DFT results

Formula & System & Functional & Remark & Core-level Mo 3d5/2 binding energy (from the Fermi level, calibrated to one measured line) [eV] & Core-level Mo 3d5/2 binding-energy shift (relative to the substrate's own line) [eV] \\
\hline
bare (110)-oriented molybdenum surface & surface Mo atom (bonded to 10 Mo, and to N of the adsorbate; 0.1 Å above the adsorbate-free surface's top heavy atom) beside the adsorbed product of the step NH3 → NH2* + H* (NH3 dissociates at a bond to H), adsorbed at a surface density of 0.89 × 10¹⁴ per cm² & RPBE ΔSCF on r2SCAN+rVV10 geometries & the product may have lower forms & 227.80 & -0.09 \\